{"formula": "Rb2NiVS4", "sg": "Fddd", "xc": "r2SCAN+rVV10", "modulus of the nickel nuclear quadrupole coupling e²Qq/h [MHz]": 54.7, "highest Ni NQR frequency [MHz]": 27.6, "vanadium electric field gradient (Vzz) [×10²¹ V/m²]": -3.13, "vanadium electric field gradient (EFG) asymmetry parameter": 0.68, "modulus of the vanadium nuclear quadrupole coupling e²Qq/h [MHz]": 3.94, "highest V NQR frequency [MHz]": 0.802}
{"formula": "RbK2Bi", "sg": "Fm-3m", "xc": "r2SCAN+rVV10", "electron occupation of the 6p subshell per bismuth atom": 4.8, "Bi 6p-band center vs. VBM (occupied states) [eV]": -0.39}
{"formula": "LiUS2", "sg": "R-3m", "xc": "DFT-HSE06", "theoretical electronic band gap [eV]": 0.00}
{"formula": "CsSmMnBr6", "sg": "P312", "xc": "r2SCAN+U+rVV10", "effective mass of electrons [m0]": 1.30}
{"formula": "ZrTiGa2", "sg": "P4/mmm", "xc": "DFT-r2SCAN", "volume per atom [A^3/atom]": 17.2}
{"formula": "Hf6ZrAl", "sg": "Amm2", "xc": "DFT-r2SCAN", "Bader volume averaged over Hf sites [Å^3]": 21.6, "Bader volume averaged over Zr sites [Å^3]": 19.5, "Bader volume averaged over Al sites [Å^3]": 23.0}
{"formula": "NiPt6Si2", "sg": "C2/m", "xc": "DFT-r2SCAN", "average Bader charge of Ni [e]": 0.25, "average Bader charge of Pt [e]": -0.54, "average Bader charge of Si [e]": 1.50}
{"formula": "C14H18N2O5Zn", "sg": "C2/c", "xc": "r2SCAN+rVV10", "in-plane effective electron mass m*e,∥ [m0]": 3.7, "electron DOS effective mass [m0]": 5.9, "conduction band effective density of states Nc at 300 K [cm^-3]": 3.6e+20, "gap to the next-higher conduction band [eV]": 0.44, "hole effective mass [m0]": 3.0, "in-plane mh* [m0]": 2.0}
{"formula": "BaV2Cl6", "sg": "P-31m", "xc": "r2SCAN+U+rVV10", "effective mass of electrons [m0]": 3.00}
{"formula": "Au6In2Sn", "sg": "C2/m", "xc": "DFT-r2SCAN", "density of electronic states at εF [per eV per atom]": 0.29}
{"formula": "La3Ni2PtZn3", "sg": "P-62m", "xc": "DFT-r2SCAN", "C11 [GPa]": 106, "C12 [GPa]": 57.4, "C13 [GPa]": 68.0, "C33 [GPa]": 121, "C44 [GPa]": 36.2}
{"formula": "Ca3Cu2Au4", "sg": "C2/m", "xc": "DFT-r2SCAN", "remark": "metallic, and in good metals electrons carry most of the heat", "Pugh's ratio B/G": 3.06, "longitudinal sound velocity [km s⁻¹]": 3.34, "transverse acoustic velocity [km s⁻¹]": 1.59, "average acoustic velocity [km s⁻¹]": 1.79, "T_Debye [K]": 193, "minimum lattice thermal conductivity κ_min [W/mK]": 0.47}
{"formula": "K3NbSe4", "sg": "Pnma", "xc": "r2SCAN+rVV10", "electron DOS effective mass [m0]": 2.7, "conduction band effective density of states Nc at 300 K [cm^-3]": 1.1e+20, "gap to the next-higher conduction band [eV]": 0.00, "hole effective mass [m0]": 2.0, "hole DOS mass mdh [m0]": 1.8, "effective density of states in the valence band at 300 K [cm^-3]": 6.2e+19}
{"formula": "Bi2Nb3S6", "sg": "P6_3/mcm", "xc": "DFT-r2SCAN", "B0 [GPa]": 72}
{"formula": "Pr2WC2", "sg": "P42/mnm", "xc": "DFT-r2SCAN", "resistivity × MFP, worst axis [×10⁻¹⁶ Ω m²]": 49.4}
{"formula": "TaW2Mo", "sg": "F-43m", "xc": "DFT-r2SCAN", "density of states at the Fermi energy including spin-orbit interaction [per eV per atom]": 0.45}